Calculated properties

With DFT-PBE, we obtain for As_S in cubic NiCo2S4 [Fd-3m] (dopant: As, 12.5%) a N(E) within ~0.4 eV of E_F of 0.449 states/eV per atom.

Calculations on neutral V_Ge in trigonal ordered Ge0.5SiSn0.5C [P3m1] (24-atom simulation cell) with PBE+D3(BJ) yield a N(E) within ~0.4 eV of E_F of 0.191 states/eV per atom.

With DFT-PBE, we obtain for Cd_Al in hexagonal Ti4AlGeC2 [P-6m2] (-1.2% biaxial strain in the (0001) plane (indexed on the ordered cell), 1 in 4) a N(E) within ~0.4 eV of E_F of 0.430 states/eV per atom.

With MS2, we obtain for cubic Bi5Si3 [Pm-3m] (remark: doubtful) a N(E) within ~0.4 eV of E_F of 0.496 states/eV per atom.

Calculations on neutral Co_Al (next to 6 Al, 4 Co and 4 Ir) in tetragonal IrCoCuAl3 [P4mm] (24-atom simulation cell) with DFT (LDA) yield a N(E) within ~0.4 eV of E_F of 0.492 states/eV per atom, a spin polarization near the Fermi level of -31.87 % and a maximum spin magnetic moment on a single atom of 1.533 Bohr magnetons.

With DFT-PBEsol, we obtain for hexagonal Ti3Ni3BSi2 [P-62m] a N(E) within ~0.4 eV of E_F of 0.842 states/eV per atom.

Calculations on Sb substituting for Se (site 5 of 7) in TiZr3SSe7 [P3m1] (1 in 21) with DFT-PBE yield a N(E) within ~0.4 eV of E_F of 0.331 states/eV per atom.

Calculations on CuRh2S4 [I41/amd] with PW91 (remark: doubtful) yield a N(E) within ~0.4 eV of E_F of 0.498 states/eV per atom.

Calculations on P substituting for Si (next to 2 C) in GeSi3C3Sn [Cm] (16.7% P) with DFT-PBE yield a N(E) within ~0.4 eV of E_F of 0.141 states/eV per atom.

With PBE+D3(BJ), we obtain for hexagonal MgB2 a N(E) within ~0.4 eV of E_F of 0.225 states/eV per atom.

With DFT-PBE, we obtain for cubic Cd3Pr [Fm-3m] (remark: not the ground state) a N(E) within ~0.4 eV of E_F of 1.629 states/eV per atom, a spin polarization near the Fermi level of 76.99 %, a Hill shear modulus of 15.20 GPa, a modulus of elasticity (Hill average) of 41.11 GPa, a C11 of 56.13 GPa and a C12 of 41.34 GPa.

Calculations on I substituting for S (site 2 of 2) in TaS2 [R-3m] (1 in 16) with r2SCAN+rVV10 yield a N(E) within ~0.4 eV of E_F of 0.479 states/eV per atom.

With optB88-vdW, we obtain for neutral N_i in hexagonal LuThAl6 [P-6m2] (24-atom simulation cell) a N(E) within ~0.4 eV of E_F of 0.409 states/eV per atom.

Calculations on N_C (next to 3 Nb and 1 Si) in trigonal NbSiC2 [P3m1] (dopant: N, 6.25%) with DFT-PBEsol yield a N(E) within ~0.4 eV of E_F of 0.352 states/eV per atom.

With DFT (r2SCAN), we obtain for Sn_Ge in trigonal Si2CGe [P3m1] (substituted fraction x = 1/9) a N(E) within ~0.4 eV of E_F of 0.199 states/eV per atom.

With DFT-PBEsol, we obtain for PdSeS [P21/c] a N(E) within ~0.4 eV of E_F of 0.223 states/eV per atom, a Hill shear modulus of 21.61 GPa and a modulus of elasticity (Hill average) of 55.47 GPa.

Calculations on neutral V_Mo (site 2 of 2) in trigonal ordered W0.25Mo0.75N [P-3m1] (32-atom simulation cell) with DFT-PBEsol yield a N(E) within ~0.4 eV of E_F of 0.385 states/eV per atom.

Calculations on neutral V_Hf in trigonal Ti2HfCN2 [P3m1] (24-atom simulation cell) with DFT (LDA) yield a N(E) within ~0.4 eV of E_F of 0.272 states/eV per atom.

With DFT-PBEsol, we obtain for a neutral C vacancy (next to 6 Hf) in Hf2TiC3 [P-3m1] (24-atom cell) a N(E) within ~0.4 eV of E_F of 0.212 states/eV per atom.

With MS2, we obtain for neutral V_Nb in tetragonal NbWAl6 [P4/mmm] (32-atom simulation cell) a N(E) within ~0.4 eV of E_F of 0.405 states/eV per atom.

Calculations on hexagonal TaWN2 [P-6m2] with DFT-PBE yield a N(E) within ~0.4 eV of E_F of 0.406 states/eV per atom.

Calculations on tetragonal Sr2FePtO6 [P4/mmm] with DFT-PBE yield a N(E) within ~0.4 eV of E_F of 0.413 states/eV per atom, a spin polarization near the Fermi level of -20.53 % and a maximum spin magnetic moment on a single atom of 2.982 Bohr magnetons.

Calculations on C_N in rhombohedral Al2NP [R-3m] (substituted fraction x = 1/7) with DFT-PBEsol yield a N(E) within ~0.4 eV of E_F of 0.176 states/eV per atom.

Calculations on a neutral Si vacancy (site 5 of 5) in SnSi5 [P-3m1] (36-atom cell) with DFT-PBEsol yield a N(E) within ~0.4 eV of E_F of 0.174 states/eV per atom.

Calculations on neutral V_Co (site 1 of 2) in orthorhombic Co3NiSi8 [Pmmm] (24-atom simulation cell) with DFT (r2SCAN) yield a N(E) within ~0.4 eV of E_F of 0.233 states/eV per atom.

With DFT-PBE, we obtain for Si_Ga in A15 Nb3Ga (substituted fraction x = 1/8) a N(E) within ~0.4 eV of E_F of 1.193 states/eV per atom.

Calculations on Zn substituting for Cu in ZrCu2Cd [Fm-3m] (1 in 16) with DFT-PBE yield a N(E) within ~0.4 eV of E_F of 0.371 states/eV per atom.

With DFT-PBE, we obtain for rock-salt HgTe [Fm-3m] a N(E) within ~0.4 eV of E_F of 0.504 states/eV per atom.

Calculations on Nb2WMoS8 [Pmm2] with GFN1-xTB (tight binding) (remark: doubtful: the average over energy may be far from the value at the Fermi level itself, and can even change the other way) yield a N(E) within ~0.4 eV of E_F of 0.474 states/eV per atom.

With DFT-PBEsol, we obtain for a neutral Ni vacancy in pyrite-type NiAs2 [Pa-3] (24-atom cell) a N(E) within ~0.4 eV of E_F of 0.430 states/eV per atom.

With DFT (r2SCAN), we obtain for Zn_Al (next to 6 Al, 2 Cu and 4 Ni) in monoclinic NiCuAl2 [P2/m] (substituted fraction x = 1/16) a N(E) within ~0.4 eV of E_F of 0.343 states/eV per atom.

With PW91, we obtain for a neutral Ba-on-In antisite in BaIn2SiGe [I4mm] (25-atom cell) a N(E) within ~0.4 eV of E_F of 0.407 states/eV per atom.